First-principles data

- decomposition of surface-bound MoCl4 to surface-bound MoCl3 and Cl on Mo(321) with 7.2 coadsorbed CH3 per nm², slab area 1.11 × 10⁻¹⁴ cm² per cell: harmonic transition-state theory on r²SCAN+rVV10//rev-vdW-DF2 (remark: the same calculation in rev-vdW-DF2 missed its lab check on clean surfaces' barriers; the saddle has no imaginary mode on a rigid slab; the layer rearranges into a higher form than its reference, and a lower one may exist; the search may have missed a lower arrangement of the layer; may be too fast, as any rise to the separated fragments isn't counted) log10 of the reactive sticking probability at 300 °C, assuming no blocking by the layer 0.0
- decomposition of surface-bound HCHO to surface-bound HCO and H on Rh(111) with 3.0 coadsorbed CH2CHCH2 per nm², slab area 1.01 × 10⁻¹⁴ cm² per cell: harmonic transition-state theory on r²SCAN+rVV10//rev-vdW-DF2 (remark: the same calculation in rev-vdW-DF2 missed its lab check on clean surfaces' barriers; any barrier to entering the layer is left out; the slab's lower magnetic state isn't used) log10 of the reactive sticking probability at 300 °C, assuming no blocking by the layer 0.0
- reaction Ru(dmbd)(CO)3* → Ru(dmbd)(CO)2* + CO* on Ru(10-15) precovered with 1.2 dmbd per nm², 1.69 nm² cell, dmbd: 2,3-dimethylbutadiene: harmonic transition-state theory on r²SCAN+rVV10//rev-vdW-DF2 (remark: the same calculation in rev-vdW-DF2 missed its lab check on clean surfaces' barriers; only an estimate, as no saddle converged; may be too fast, as any rise to the separated fragments isn't counted) log10 of the reactive sticking probability at 300 °C, assuming no blocking by the layer 0.0
- the reaction Al(CH3)3* → Al(CH3)2* + CH3* on Al-terminated RuAl(100) precovered with 14.9 F per nm², 1.07 nm² cell: harmonic transition-state theory on optB88-vdW//rev-vdW-DF2 (remark: the same calculation in rev-vdW-DF2 missed its lab check on clean surfaces' barriers; the surface itself rearranges; any barrier to entering the layer is left out) log10 of the reactive sticking probability at 300 °C, assuming no blocking by the layer -2.7
- reaction Ni(iPr-amd)2* → Ni(iPr-amd)* + iPr-amd* on Ni/Si-terminated NiSi(111) precovered with 3.9 Cl per nm², 1.54 nm² cell, iPr-amd: N,N'-diisopropylacetamidinate: harmonic transition-state theory on RPBE//rev-vdW-DF2 (remark: the saddle has no imaginary mode on a rigid slab; the layer rearranges into a higher form than its reference, and a lower one may exist; the search may have missed a lower arrangement of the layer; may be too fast, as any rise to the separated fragments isn't counted) log10 of the reactive sticking probability at 300 °C, assuming no blocking by the layer -38.6
- reaction Ni(Me-amd)2* → Ni(CH3NC(CH3)NCH2)(Me-amd)* + H* on Al/Ni-terminated NiAl(110) precovered with 5.5 C2H5 per nm², 1.64 nm² cell, Me-amd: N,N'-dimethylacetamidinate: harmonic transition-state theory on rev-vdW-DF2 (remark: this method missed its lab check on clean surfaces' barriers; the barrier may be far too high, as the path may not begin at the reactant's lowest pose; counts from the reactant's rearranged layer; the top may be too high, as its layer is in a higher form than the reactant's; the search may have missed a lower arrangement of the layer; getting through the layer probably has a higher barrier; may be too fast, as any rise to the separated fragments isn't counted) log10 of the reactive sticking probability at 300 °C, assuming no blocking by the layer -18.2
- reaction MoH2Cp2* → MoHCp2* + H* on Si-terminated tetragonal MoSi2(112) precovered with 3.0 (Cp) per nm², slab area 1.65 × 10⁻¹⁴ cm² per cell: harmonic transition-state theory on r²SCAN+rVV10//rev-vdW-DF2 (remark: the same calculation in rev-vdW-DF2 missed its lab check on clean surfaces' barriers; the search may have missed a lower arrangement of the layer; any barrier to entering the layer is left out; may be too fast, as any rise to the separated fragments isn't counted) log10 of the reactive sticking probability at 300 °C, assuming no blocking by the layer -2.5
- CH3OH* → CH3O* + H* on Ir(211) at a MeCp precoverage of 1.6 nm⁻², slab area 1.82 × 10⁻¹⁴ cm² per cell: harmonic transition-state theory on r²SCAN+rVV10//rev-vdW-DF2 (remark: the same calculation in rev-vdW-DF2 missed its lab check on clean surfaces' barriers; any barrier to entering the layer is left out) log10 of the reactive sticking probability at 300 °C, assuming no blocking by the layer 0.0
- the reaction O2* → 2 O* on Si-terminated tetragonal WSi2(112) precovered with 12.9 O per nm², 1.24 nm² cell: harmonic transition-state theory on rev-vdW-DF2 (remark: this method missed its lab check on clean surfaces' barriers; the surface itself rearranges; the layer rearranges into a higher form than its reference, and a lower one may exist; may include a further rebuilding of the surface; any barrier to entering the layer is left out) log10 of the reactive sticking probability at 300 °C, assuming no blocking by the layer 0.0
- reaction NiCp(NO)* → Ni(NO)* + (Cp)* on Ni-terminated δ-Ni2Si(100) (axes b < a < c) precovered with 3.8 Cl per nm², slab area 1.05 × 10⁻¹⁴ cm² per cell: harmonic transition-state theory on RPBE//rev-vdW-DF2 (remark: the barrier may be too high, as the path starts above the reactants' lowest state; the layer rearranges into a higher form than its reference, and a lower one may exist; may be too fast, as any rise to the separated fragments isn't counted) log10 of the reactive sticking probability at 300 °C, assuming no blocking by the layer -8.9
- SiHCl3* → SiHCl2* + Cl* on Si-terminated NbSi2(10-12) with 9.1 Cl nm⁻² preadsorbed, slab area 1.53 × 10⁻¹⁴ cm² per cell: harmonic transition-state theory on rev-vdW-DF2 (remark: this method missed its lab check on clean surfaces' barriers; the layer has a lower arrangement that the search missed; the surface itself rearranges; counts from the reactant's rearranged layer; the top may be too high, as its layer is in a higher form than the reactant's; the search may have missed a lower arrangement of the layer; may include a further rebuilding of the surface) log10 of the reactive sticking probability at 300 °C, assuming no blocking by the layer -20.9
- the reaction Ti(CH3)Cl3* → TiCl3* + CH3* on Si-terminated C54-TiSi2(111) precovered with 3.7 N(CH3)2 per nm², 1.36 nm² cell: harmonic transition-state theory on r²SCAN+rVV10//rev-vdW-DF2 (remark: the same calculation in rev-vdW-DF2 missed its lab check on clean surfaces' barriers; the barrier may be far too high, as the path may not begin at the reactant's lowest pose; any barrier to entering the layer is left out; may be too fast, as any rise to the separated fragments isn't counted) log10 of the reactive sticking probability at 300 °C, assuming no blocking by the layer -4.7
- dissociation of adsorbed Al(Me-amd)(CH3)2 into adsorbed Al(CH3)2 and adsorbed Me-amd on the Al/Sc-terminated (111) surface of Al3Sc, Me-amd: N,N'-dimethylacetamidinate: harmonic transition-state theory on rev-vdW-DF2 (remark: this method missed its lab check on barriers) log10 of the reaction probability per gas-surface collision at 300 °C -0.6